Task: estimate the transition-state theory with Eckart tunneling on ωB97M-V//ωB97X-D3(BJ) (ωB97X-V for some structures) result for the gas-phase ligand-exchange reaction Co(CH₂CHCH₂)(CO)₃ + AlCl₃ → CoCl(CO)₃ + Al(CH₂CHCH₂)Cl₂ (remark: not checked against measurements; needs a change of spin, so may be far slower; overstated, as the saddle lies below the reactants).
Answer: log10 of the high-pressure-limit rate constant (cm³ molecule⁻¹ s⁻¹) for the singlet pathway at 100 °C -14.1, log10 of the high-pressure-limit rate constant (cm³ molecule⁻¹ s⁻¹) for the singlet pathway at 200 °C -14.2, log10 of the high-pressure-limit rate constant (cm³ molecule⁻¹ s⁻¹) for the singlet pathway at 300 °C -14.3 and log10 of the high-pressure-limit rate constant (cm³ molecule⁻¹ s⁻¹) for the singlet pathway at 400 °C -14.4

Q: What does transition-state theory with Eckart tunneling on ωB97M-V//ωB97X-D3(BJ) give for the gas-phase protolysis MoH2Cp2 + N2H4 → MoH(NH2NH)Cp2 + H2 (remark: this method missed its lab check on rates; one step's saddle wasn't found in DFT)?
A: The base-10 logarithm of the limiting high-pressure rate constant k_∞ in cm³ molecule⁻¹ s⁻¹ at 100 °C is -51.1, the base-10 logarithm of the limiting high-pressure rate constant k_∞ in cm³ molecule⁻¹ s⁻¹ at 200 °C is -43.4, the base-10 logarithm of the limiting high-pressure rate constant k_∞ in cm³ molecule⁻¹ s⁻¹ at 300 °C is -38.3 and the base-10 logarithm of the limiting high-pressure rate constant k_∞ in cm³ molecule⁻¹ s⁻¹ at 400 °C is -34.7.

Task: estimate the transition-state theory with Eckart tunneling on r²SCAN-D4//ωB97X-D3(BJ) result for the gas-phase protolysis Rh(Me-amd)(CO)2 + HCl → RhCl(CO)2 + HMe-amd (HMe-amd: N,N'-dimethylacetamidine, Me-amd: N,N'-dimethylacetamidinate) (remark: the same calculation in ωB97M-V missed its lab check on rates; overstated, as the saddle lies below the reactants; the pair may be trapped as a complex).
Answer: base-10 logarithm of the limiting high-pressure rate constant k_∞ in cm³ molecule⁻¹ s⁻¹ at 100 °C -14.3, base-10 logarithm of the limiting high-pressure rate constant k_∞ in cm³ molecule⁻¹ s⁻¹ at 200 °C -12.7, base-10 logarithm of the limiting high-pressure rate constant k_∞ in cm³ molecule⁻¹ s⁻¹ at 300 °C -12.2 and base-10 logarithm of the limiting high-pressure rate constant k_∞ in cm³ molecule⁻¹ s⁻¹ at 400 °C -12.4

Q: What does transition-state theory with Eckart tunneling on r²SCAN-D4//ωB97X-D3(BJ) give for the gas-phase reaction MoOF4 + cyclo[NHSiH2NHSiH2] → Mo(cyclo[NSiH2NHSiH2])(OH)F4 (second reactant: a molecular model of a silazane ring of two Si; surface modeled: silicon nitride) (remark: not checked against measurements; a structure keeps a stray imaginary mode)?
A: The base-10 logarithm of the limiting high-pressure rate constant k_∞ in cm³ molecule⁻¹ s⁻¹ at 100 °C is -30.6, the base-10 logarithm of the limiting high-pressure rate constant k_∞ in cm³ molecule⁻¹ s⁻¹ at 200 °C is -27.4, the base-10 logarithm of the limiting high-pressure rate constant k_∞ in cm³ molecule⁻¹ s⁻¹ at 300 °C is -25.2 and the base-10 logarithm of the limiting high-pressure rate constant k_∞ in cm³ molecule⁻¹ s⁻¹ at 400 °C is -23.7.

Q: What does transition-state theory with Eckart tunneling on PBE0-D3(BJ)//ωB97X-D3(BJ) give for the gas-phase ligand exchange MoH2Cp2 + Zn(C2H5)2 → MoH(C2H5)Cp2 + ZnH(C2H5) (remark: not checked against measurements; part of the path wasn't followed, so the barrier may be higher)?
A: The base-10 logarithm of the limiting high-pressure rate constant k_∞ in cm³ molecule⁻¹ s⁻¹ at 100 °C is -37.6, the base-10 logarithm of the limiting high-pressure rate constant k_∞ in cm³ molecule⁻¹ s⁻¹ at 200 °C is -33.1, the base-10 logarithm of the limiting high-pressure rate constant k_∞ in cm³ molecule⁻¹ s⁻¹ at 300 °C is -30.1 and the base-10 logarithm of the limiting high-pressure rate constant k_∞ in cm³ molecule⁻¹ s⁻¹ at 400 °C is -28.0.

Q: What does transition-state theory with Eckart tunneling on PW6B95-D3(BJ)//ωB97X-D3(BJ) give for the gas-phase protolysis Ru(C2H5)Cp(CO)2 + CH3CH(CH3)OH → Ru(CH3CH(CH3)O)Cp(CO)2 + C2H6 (remark: the same calculation in ωB97M-V missed its lab check on rates)?
A: The base-10 logarithm of the limiting high-pressure rate constant k_∞ in cm³ molecule⁻¹ s⁻¹ at 100 °C is -44.9, the base-10 logarithm of the limiting high-pressure rate constant k_∞ in cm³ molecule⁻¹ s⁻¹ at 200 °C is -38.9, the base-10 logarithm of the limiting high-pressure rate constant k_∞ in cm³ molecule⁻¹ s⁻¹ at 300 °C is -34.9 and the base-10 logarithm of the limiting high-pressure rate constant k_∞ in cm³ molecule⁻¹ s⁻¹ at 400 °C is -32.0.

Q: What does transition-state theory with Eckart tunneling on PW6B95-D3(BJ)//ωB97X-D3(BJ) (ωB97X-V for some structures) give for MoCl₄ + SiHCl₃ → Mo(SiCl₃)Cl₃ + HCl (silylation, gas phase) (remark: not checked against measurements)?
A: The base-10 logarithm of the limiting high-pressure rate constant k_∞ in cm³ molecule⁻¹ s⁻¹ at 100 °C is -34.9, the base-10 logarithm of the limiting high-pressure rate constant k_∞ in cm³ molecule⁻¹ s⁻¹ at 200 °C is -30.6, the base-10 logarithm of the limiting high-pressure rate constant k_∞ in cm³ molecule⁻¹ s⁻¹ at 300 °C is -27.7 and the base-10 logarithm of the limiting high-pressure rate constant k_∞ in cm³ molecule⁻¹ s⁻¹ at 400 °C is -25.7.

Q: What does transition-state theory with Eckart tunneling on PBE0-D3(BJ)//ωB97X-D3(BJ) give for the gas-phase oxidative addition RhCp(CO) + CH3OH → RhH(CH3O)Cp(CO) (remark: the same calculation in ωB97M-V missed its lab check on rates; may be far slower at low pressure)?
A: The base-10 logarithm of the limiting high-pressure rate constant k_∞ in cm³ molecule⁻¹ s⁻¹ at 100 °C is -15.8, the base-10 logarithm of the limiting high-pressure rate constant k_∞ in cm³ molecule⁻¹ s⁻¹ at 200 °C is -15.7, the base-10 logarithm of the limiting high-pressure rate constant k_∞ in cm³ molecule⁻¹ s⁻¹ at 300 °C is -15.5 and the base-10 logarithm of the limiting high-pressure rate constant k_∞ in cm³ molecule⁻¹ s⁻¹ at 400 °C is -15.4.

Q: What does transition-state theory with Eckart tunneling on ωB97M-V//ωB97X-D3(BJ) give for the gas-phase protolysis MoO2F2 + N2H4 → MoO2(NH2NH)F + HF (remark: this method missed its lab check on rates)?
A: The base-10 logarithm of the limiting high-pressure rate constant k_∞ in cm³ molecule⁻¹ s⁻¹ at 100 °C is -16.4, the base-10 logarithm of the limiting high-pressure rate constant k_∞ in cm³ molecule⁻¹ s⁻¹ at 200 °C is -16.0, the base-10 logarithm of the limiting high-pressure rate constant k_∞ in cm³ molecule⁻¹ s⁻¹ at 300 °C is -15.7 and the base-10 logarithm of the limiting high-pressure rate constant k_∞ in cm³ molecule⁻¹ s⁻¹ at 400 °C is -15.5.

Task: estimate the transition-state theory with Eckart tunneling on PBE0-D3(BJ)//ωB97X-D3(BJ) result for the gas-phase abstraction pathway from SiH₃I + H to SiH₃ + HI.
Answer: base-10 logarithm of the limiting high-pressure rate constant k_∞ in cm³ molecule⁻¹ s⁻¹ at 100 °C -11.6, base-10 logarithm of the limiting high-pressure rate constant k_∞ in cm³ molecule⁻¹ s⁻¹ at 200 °C -11.1, base-10 logarithm of the limiting high-pressure rate constant k_∞ in cm³ molecule⁻¹ s⁻¹ at 300 °C -10.9 and base-10 logarithm of the limiting high-pressure rate constant k_∞ in cm³ molecule⁻¹ s⁻¹ at 400 °C -10.6

Q: What does transition-state theory with Eckart tunneling on CCSD(T)//ωB97X-D3(BJ) give for the gas-phase abstraction pathway from Al(CH₃)₃ + H to Al(CH₂)(CH₃)₂ + H₂ (remark: this method's rates of abstraction were about tenfold off measurements)?
A: The base-10 logarithm of the limiting high-pressure rate constant k_∞ in cm³ molecule⁻¹ s⁻¹ at 100 °C is -13.9, the base-10 logarithm of the limiting high-pressure rate constant k_∞ in cm³ molecule⁻¹ s⁻¹ at 200 °C is -13.2, the base-10 logarithm of the limiting high-pressure rate constant k_∞ in cm³ molecule⁻¹ s⁻¹ at 300 °C is -12.6 and the base-10 logarithm of the limiting high-pressure rate constant k_∞ in cm³ molecule⁻¹ s⁻¹ at 400 °C is -12.2.

Task: estimate the transition-state theory with Eckart tunneling on PW6B95-D3(BJ)//ωB97X-D3(BJ) result for the gas-phase reaction MoCl5 + cyclo[NHSiH2NHSiH2] → Mo(cyclo[NSiH2NHSiH2])Cl4 + HCl (second reactant: a molecular model of a silazane ring of two Si; surface modeled: silicon nitride) (remark: not checked against measurements; a structure keeps a stray imaginary mode).
Answer: base-10 logarithm of the limiting high-pressure rate constant k_∞ in cm³ molecule⁻¹ s⁻¹ at 100 °C -14.7, base-10 logarithm of the limiting high-pressure rate constant k_∞ in cm³ molecule⁻¹ s⁻¹ at 200 °C -14.8, base-10 logarithm of the limiting high-pressure rate constant k_∞ in cm³ molecule⁻¹ s⁻¹ at 300 °C -14.9 and base-10 logarithm of the limiting high-pressure rate constant k_∞ in cm³ molecule⁻¹ s⁻¹ at 400 °C -14.9

Q: What does transition-state theory with Eckart tunneling on PBE0-D3(BJ)//ωB97X-D3(BJ) give for the vapor-phase conversion of SiCl(CH₃)₃ and SiH₃N(CH₃)₂ into Si(CH₃)₃(N(CH₃)₂) and SiH₃Cl via exchange of ligands (remark: not checked against measurements)?
A: The base-10 logarithm of the limiting high-pressure rate constant k_∞ in cm³ molecule⁻¹ s⁻¹ at 100 °C is -32.9, the base-10 logarithm of the limiting high-pressure rate constant k_∞ in cm³ molecule⁻¹ s⁻¹ at 200 °C is -29.4, the base-10 logarithm of the limiting high-pressure rate constant k_∞ in cm³ molecule⁻¹ s⁻¹ at 300 °C is -27.1 and the base-10 logarithm of the limiting high-pressure rate constant k_∞ in cm³ molecule⁻¹ s⁻¹ at 400 °C is -25.5.

Task: estimate the transition-state theory with Eckart tunneling on PW6B95-D3(BJ)//ωB97X-D3(BJ) result for the gas-phase reaction C6H5NH2 + cyclo[OSiH2OSiH2] → C6H5NHSiH2OSiH2OH (second reactant: a molecular model of a siloxane ring of two Si; surface modeled: silica) (remark: not checked against measurements).
Answer: base-10 logarithm of the limiting high-pressure rate constant k_∞ in cm³ molecule⁻¹ s⁻¹ at 100 °C -21.8, base-10 logarithm of the limiting high-pressure rate constant k_∞ in cm³ molecule⁻¹ s⁻¹ at 200 °C -20.4, base-10 logarithm of the limiting high-pressure rate constant k_∞ in cm³ molecule⁻¹ s⁻¹ at 300 °C -19.5 and base-10 logarithm of the limiting high-pressure rate constant k_∞ in cm³ molecule⁻¹ s⁻¹ at 400 °C -18.8

Q: What does transition-state theory with Eckart tunneling on PBE0-D3(BJ)//ωB97X-D3(BJ) give for the gas-phase oxidative addition PtCl2(CO)2 + SiH2Cl2 → PtH(SiHCl2)Cl2(CO)2 (remark: the same calculation in ωB97M-V missed its lab check on rates; may be far slower at low pressure)?
A: The base-10 logarithm of the limiting high-pressure rate constant k_∞ in cm³ molecule⁻¹ s⁻¹ at 100 °C is -28.0, the base-10 logarithm of the limiting high-pressure rate constant k_∞ in cm³ molecule⁻¹ s⁻¹ at 200 °C is -25.2, the base-10 logarithm of the limiting high-pressure rate constant k_∞ in cm³ molecule⁻¹ s⁻¹ at 300 °C is -23.3 and the base-10 logarithm of the limiting high-pressure rate constant k_∞ in cm³ molecule⁻¹ s⁻¹ at 400 °C is -22.0.

Q: What does transition-state theory with Eckart tunneling on r²SCAN-D4//ωB97X-D3(BJ) give for the gas-phase reaction RuCp2 + SiCl(OSiH3)3 → RuCpCl + Si(OSiH3)3(cyclo[CHCHCHCHCH]) (second reactant: a molecular model of a chloride; surface modeled: silica) (remark: not checked against measurements)?
A: The base-10 logarithm of the limiting high-pressure rate constant k_∞ in cm³ molecule⁻¹ s⁻¹ at 100 °C is -47.0, the base-10 logarithm of the limiting high-pressure rate constant k_∞ in cm³ molecule⁻¹ s⁻¹ at 200 °C is -40.6, the base-10 logarithm of the limiting high-pressure rate constant k_∞ in cm³ molecule⁻¹ s⁻¹ at 300 °C is -36.3 and the base-10 logarithm of the limiting high-pressure rate constant k_∞ in cm³ molecule⁻¹ s⁻¹ at 400 °C is -33.3.

Q: What does transition-state theory with Eckart tunneling on ωB97M-V//ωB97X-D3(BJ) give for SiH₃N(CH₃)₂ + Si₂H₆ → CH₃N(CH₃)SiH₂SiH₃ + SiH₄ (silylation, gas phase) (remark: not checked against measurements)?
A: The base-10 logarithm of the limiting high-pressure rate constant k_∞ in cm³ molecule⁻¹ s⁻¹ at 100 °C is -47.1, the base-10 logarithm of the limiting high-pressure rate constant k_∞ in cm³ molecule⁻¹ s⁻¹ at 200 °C is -40.4, the base-10 logarithm of the limiting high-pressure rate constant k_∞ in cm³ molecule⁻¹ s⁻¹ at 300 °C is -36.0 and the base-10 logarithm of the limiting high-pressure rate constant k_∞ in cm³ molecule⁻¹ s⁻¹ at 400 °C is -32.8.

Q: What does transition-state theory with Eckart tunneling on PW6B95-D3(BJ)//ωB97X-D3(BJ) give for the gas-phase reaction Hf(CH3O)3Cp + C6H5OH → Hf(OC6H5)(CH3O)3 + CpH (second reactant: a molecular model of a phenolic hydroxyl; surface modeled: an oxidised carbon mask, or a resist) (remark: not checked against measurements; part of the path wasn't followed, so the barrier may be higher)?
A: The base-10 logarithm of the limiting high-pressure rate constant k_∞ in cm³ molecule⁻¹ s⁻¹ at 100 °C is -24.3, the base-10 logarithm of the limiting high-pressure rate constant k_∞ in cm³ molecule⁻¹ s⁻¹ at 200 °C is -22.7, the base-10 logarithm of the limiting high-pressure rate constant k_∞ in cm³ molecule⁻¹ s⁻¹ at 300 °C is -21.6 and the base-10 logarithm of the limiting high-pressure rate constant k_∞ in cm³ molecule⁻¹ s⁻¹ at 400 °C is -20.7.

Q: What does transition-state theory with Eckart tunneling on PW6B95-D3(BJ)//ωB97X-D3(BJ) give for the gas-phase abstraction pathway from SiHCl₃ + O to SiCl₃ + OH?
A: The base-10 logarithm of the limiting high-pressure rate constant k_∞ in cm³ molecule⁻¹ s⁻¹ at 100 °C is -11.0, the base-10 logarithm of the limiting high-pressure rate constant k_∞ in cm³ molecule⁻¹ s⁻¹ at 200 °C is -11.0, the base-10 logarithm of the limiting high-pressure rate constant k_∞ in cm³ molecule⁻¹ s⁻¹ at 300 °C is -11.0 and the base-10 logarithm of the limiting high-pressure rate constant k_∞ in cm³ molecule⁻¹ s⁻¹ at 400 °C is -11.0.

Q: What does transition-state theory with Eckart tunneling on ωB97M-V//ωB97X-D3(BJ) give for the insertion channel of the gas-phase SiH₂ + SiCl₄ reaction leading to SiH₂ClSiCl₃ (remark: this method missed its lab check on rates; overstated, as the saddle lies below the reactants; may be far slower at low pressure)?
A: The base-10 logarithm of the limiting high-pressure rate constant k_∞ in cm³ molecule⁻¹ s⁻¹ at 100 °C is -13.2, the base-10 logarithm of the limiting high-pressure rate constant k_∞ in cm³ molecule⁻¹ s⁻¹ at 200 °C is -13.2, the base-10 logarithm of the limiting high-pressure rate constant k_∞ in cm³ molecule⁻¹ s⁻¹ at 300 °C is -13.2 and the base-10 logarithm of the limiting high-pressure rate constant k_∞ in cm³ molecule⁻¹ s⁻¹ at 400 °C is -13.2.

Q: What does transition-state theory with Eckart tunneling on PW6B95-D3(BJ)//ωB97X-D3(BJ) give for the gas-phase reaction Hf(CH3)2Cp2 + cyclo[OSiH2OSiH2OSiH2] → Hf(OSiH2OSiH2OSiH2(cyclo[CHCHCHCHCH]))(CH3)2Cp (second reactant: a molecular model of a siloxane ring of three Si; surface modeled: silica) (remark: not checked against measurements; another of the model's groups binds in the highest saddle, which may lie too low)?
A: The base-10 logarithm of the limiting high-pressure rate constant k_∞ in cm³ molecule⁻¹ s⁻¹ at 100 °C is -37.2, the base-10 logarithm of the limiting high-pressure rate constant k_∞ in cm³ molecule⁻¹ s⁻¹ at 200 °C is -32.6, the base-10 logarithm of the limiting high-pressure rate constant k_∞ in cm³ molecule⁻¹ s⁻¹ at 300 °C is -29.7 and the base-10 logarithm of the limiting high-pressure rate constant k_∞ in cm³ molecule⁻¹ s⁻¹ at 400 °C is -27.5.

Q: What does transition-state theory with Eckart tunneling on CCSD(T)//ωB97X-D3(BJ) give for the gas-phase reaction HF + SiH(OSiH3)3 → H2 + SiF(OSiH3)3 (second reactant: a molecular model of a hydride; surface modeled: silica) (remark: not checked against measurements)?
A: The base-10 logarithm of the limiting high-pressure rate constant k_∞ in cm³ molecule⁻¹ s⁻¹ at 100 °C is -30.8, the base-10 logarithm of the limiting high-pressure rate constant k_∞ in cm³ molecule⁻¹ s⁻¹ at 200 °C is -27.0, the base-10 logarithm of the limiting high-pressure rate constant k_∞ in cm³ molecule⁻¹ s⁻¹ at 300 °C is -24.5 and the base-10 logarithm of the limiting high-pressure rate constant k_∞ in cm³ molecule⁻¹ s⁻¹ at 400 °C is -22.7.

Q: What does transition-state theory with Eckart tunneling on PBE0-D3(BJ)//ωB97X-D3(BJ) give for the gas-phase ligand-exchange reaction MoOF₄ + SiH₂Cl₂ → MoH(O)F₃ + SiHCl₂F (remark: not checked against measurements)?
A: The base-10 logarithm of the limiting high-pressure rate constant k_∞ in cm³ molecule⁻¹ s⁻¹ at 100 °C is -25.1, the base-10 logarithm of the limiting high-pressure rate constant k_∞ in cm³ molecule⁻¹ s⁻¹ at 200 °C is -23.0, the base-10 logarithm of the limiting high-pressure rate constant k_∞ in cm³ molecule⁻¹ s⁻¹ at 300 °C is -21.5 and the base-10 logarithm of the limiting high-pressure rate constant k_∞ in cm³ molecule⁻¹ s⁻¹ at 400 °C is -20.5.

Q: What does transition-state theory with Eckart tunneling on PBE0-D3(BJ)//ωB97X-D3(BJ) (ωB97X-V for some structures) give for the gas-phase reaction MoOCl4 + Si(NH2)(OSiH3)3 → Mo(NHSi(OSiH3)3)(OH)Cl4 (second reactant: a molecular model of an amino group on oxide; surface modeled: silicon oxynitride) (remark: not checked against measurements)?
A: The base-10 logarithm of the limiting high-pressure rate constant k_∞ in cm³ molecule⁻¹ s⁻¹ at 100 °C is -33.8, the base-10 logarithm of the limiting high-pressure rate constant k_∞ in cm³ molecule⁻¹ s⁻¹ at 200 °C is -30.3, the base-10 logarithm of the limiting high-pressure rate constant k_∞ in cm³ molecule⁻¹ s⁻¹ at 300 °C is -28.0 and the base-10 logarithm of the limiting high-pressure rate constant k_∞ in cm³ molecule⁻¹ s⁻¹ at 400 °C is -26.3.

Q: What does transition-state theory with Eckart tunneling on r²SCAN-D4//ωB97X-D3(BJ) give for the gas-phase abstraction TaH3Cp2 + H → TaH2Cp2 + H2 (remark: not checked against measurements; strong spin-orbit coupling is left out)?
A: The base-10 logarithm of the limiting high-pressure rate constant k_∞ in cm³ molecule⁻¹ s⁻¹ at 100 °C is -8.9, the base-10 logarithm of the limiting high-pressure rate constant k_∞ in cm³ molecule⁻¹ s⁻¹ at 200 °C is -9.1, the base-10 logarithm of the limiting high-pressure rate constant k_∞ in cm³ molecule⁻¹ s⁻¹ at 300 °C is -9.2 and the base-10 logarithm of the limiting high-pressure rate constant k_∞ in cm³ molecule⁻¹ s⁻¹ at 400 °C is -9.2.

Task: estimate the transition-state theory with Eckart tunneling on PW6B95-D3(BJ)//ωB97X-D3(BJ) result for the gas-phase ligand-exchange reaction ZrCl₄ + SiH₂Cl₂ → ZrHCl₃ + SiHCl₃ (remark: not checked against measurements; a lower saddle may exist).
Answer: base-10 logarithm of the limiting high-pressure rate constant k_∞ in cm³ molecule⁻¹ s⁻¹ at 100 °C -27.4, base-10 logarithm of the limiting high-pressure rate constant k_∞ in cm³ molecule⁻¹ s⁻¹ at 200 °C -24.8, base-10 logarithm of the limiting high-pressure rate constant k_∞ in cm³ molecule⁻¹ s⁻¹ at 300 °C -23.0 and base-10 logarithm of the limiting high-pressure rate constant k_∞ in cm³ molecule⁻¹ s⁻¹ at 400 °C -21.7

Task: estimate the transition-state theory with Eckart tunneling on ωB97M-V//ωB97X-D3(BJ) result for the gas-phase reaction HfCp2Cl2 + cyclo[NHSiH2NHSiH2] → Hf(cyclo[NSiH2NHSiH2])CpCl2 + CpH (second reactant: a molecular model of a silazane ring of two Si; surface modeled: silicon nitride) (remark: not checked against measurements; a structure keeps a stray imaginary mode).
Answer: base-10 logarithm of the limiting high-pressure rate constant k_∞ in cm³ molecule⁻¹ s⁻¹ at 100 °C -32.2, base-10 logarithm of the limiting high-pressure rate constant k_∞ in cm³ molecule⁻¹ s⁻¹ at 200 °C -28.7, base-10 logarithm of the limiting high-pressure rate constant k_∞ in cm³ molecule⁻¹ s⁻¹ at 300 °C -26.4 and base-10 logarithm of the limiting high-pressure rate constant k_∞ in cm³ molecule⁻¹ s⁻¹ at 400 °C -24.8

Task: estimate the transition-state theory with Eckart tunneling on PW6B95-D3(BJ)//ωB97X-D3(BJ) result for the gas-phase abstraction Al(C2H5)3 + CH3 → Al(C2H4)(C2H5)2 + CH4.
Answer: base-10 logarithm of the limiting high-pressure rate constant k_∞ in cm³ molecule⁻¹ s⁻¹ at 100 °C -16.8, base-10 logarithm of the limiting high-pressure rate constant k_∞ in cm³ molecule⁻¹ s⁻¹ at 200 °C -16.1, base-10 logarithm of the limiting high-pressure rate constant k_∞ in cm³ molecule⁻¹ s⁻¹ at 300 °C -15.6 and base-10 logarithm of the limiting high-pressure rate constant k_∞ in cm³ molecule⁻¹ s⁻¹ at 400 °C -15.1

Task: estimate the transition-state theory with Eckart tunneling on r²SCAN-D4//ωB97X-D3(BJ) result for the gas-phase protolysis SiH2Cl2 + HI → SiHCl2I + H2 (remark: the same calculation in ωB97M-V missed its lab check on rates).
Answer: base-10 logarithm of the limiting high-pressure rate constant k_∞ in cm³ molecule⁻¹ s⁻¹ at 100 °C -32.1, base-10 logarithm of the limiting high-pressure rate constant k_∞ in cm³ molecule⁻¹ s⁻¹ at 200 °C -28.0, base-10 logarithm of the limiting high-pressure rate constant k_∞ in cm³ molecule⁻¹ s⁻¹ at 300 °C -25.3 and base-10 logarithm of the limiting high-pressure rate constant k_∞ in cm³ molecule⁻¹ s⁻¹ at 400 °C -23.4

Task: estimate the transition-state theory with Eckart tunneling on PW6B95-D3(BJ)//ωB97X-D3(BJ) result for the insertion channel of the gas-phase SiCl₂ + SiBr₄ reaction leading to SiBr₃SiBrCl₂ (remark: the same calculation in ωB97M-V missed its lab check on rates; may be far slower at low pressure).
Answer: base-10 logarithm of the limiting high-pressure rate constant k_∞ in cm³ molecule⁻¹ s⁻¹ at 100 °C -19.2, base-10 logarithm of the limiting high-pressure rate constant k_∞ in cm³ molecule⁻¹ s⁻¹ at 200 °C -18.3, base-10 logarithm of the limiting high-pressure rate constant k_∞ in cm³ molecule⁻¹ s⁻¹ at 300 °C -17.7 and base-10 logarithm of the limiting high-pressure rate constant k_∞ in cm³ molecule⁻¹ s⁻¹ at 400 °C -17.2

Task: estimate the transition-state theory with Eckart tunneling on PW6B95-D3(BJ)//ωB97X-D3(BJ) result for the protonolysis reaction PtCl₂(CO)₂(g) + HCOOH(g) → Pt(HCOO)Cl(CO)₂(g) + HCl(g) (remark: the same calculation in ωB97M-V missed its lab check on rates).
Answer: base-10 logarithm of the limiting high-pressure rate constant k_∞ in cm³ molecule⁻¹ s⁻¹ at 100 °C -21.6, base-10 logarithm of the limiting high-pressure rate constant k_∞ in cm³ molecule⁻¹ s⁻¹ at 200 °C -20.2, base-10 logarithm of the limiting high-pressure rate constant k_∞ in cm³ molecule⁻¹ s⁻¹ at 300 °C -19.3 and base-10 logarithm of the limiting high-pressure rate constant k_∞ in cm³ molecule⁻¹ s⁻¹ at 400 °C -18.6

Q: What does transition-state theory with Eckart tunneling on r²SCAN-D4//ωB97X-D3(BJ) give for the gas-phase ligand-exchange reaction NbI₅ + AlH(CH₃)₂ → NbHI₄ + Al(CH₃)₂I (remark: not checked against measurements; in ωB97M-V at 300 °C it's limited by collisions, so only an upper bound; overstated, as the saddle lies below the reactants)?
A: The base-10 logarithm of the limiting high-pressure rate constant k_∞ in cm³ molecule⁻¹ s⁻¹ at 100 °C is -9.5, the base-10 logarithm of the limiting high-pressure rate constant k_∞ in cm³ molecule⁻¹ s⁻¹ at 200 °C is -9.5, the base-10 logarithm of the limiting high-pressure rate constant k_∞ in cm³ molecule⁻¹ s⁻¹ at 300 °C is -9.4 and the base-10 logarithm of the limiting high-pressure rate constant k_∞ in cm³ molecule⁻¹ s⁻¹ at 400 °C is -9.4.